## indium gallium oxide (amorphous, 3 In per 1 Ga), O atom (bonded to 2 In and 1 Ga; 2.86 Å from the defect) at an O vacancy (charge +2; the missing O was bonded to 1 In and 2 Ga; nearest metals Ga at 2.1 Å, In at 2.3 Å, Ga at 2.8 Å, In at 3.4 Å and Ga at 3.4 Å)
LAK on r2SCAN geometries results
remark: such values missed their lab check; a learned potential made the glass; includes a lasting rearrangement of the glass
¹⁷O quadrupolar coupling constant C_Q: 5.85 MHz

## amorphous InGaZnO_x (In/Ga/Zn molar ratio 2/1/1), O atom (bonded to 2 In and 1 Zn at 1.92 to 2.13 Å), defect-free, quenched sample 2
r2SCAN with semicore states results
remark: such values missed their lab check; a learned potential made the glass
¹⁷O quadrupolar coupling constant C_Q: 6.20 MHz

## a-InGaZnO4 (cooling rate 270 K/ps), O atom (bonded to 1 In and 2 Ga; 2.45 Å from the defect) at interstitial H (charge -1; as H on metal; nearest metals Ga at 1.7 Å, In at 2.0 Å, In at 2.7 Å, Ga at 3.1 Å and Ga at 3.1 Å)
HSE06 on r2SCAN geometries results
remark: such values missed their lab check; a learned potential made the glass; usually not the lowest form at this charge
¹⁷O quadrupolar coupling constant C_Q: 4.44 MHz

## indium gallium oxide (amorphous, 1 In per 1 Ga), O atom (bonded to 3 In; 3.29 Å from the defect) at an O vacancy (charge 0; the missing O was bonded to 2 In and 1 Ga; nearest metals Ga at 1.7 Å, In at 1.9 Å, In at 2.0 Å, Ga at 3.7 Å and In at 3.7 Å)
LAK on r2SCAN geometries results
remark: such values missed their lab check; a learned potential made the glass; the structure isn't a minimum in HSE06
¹⁷O quadrupolar coupling constant C_Q: 5.35 MHz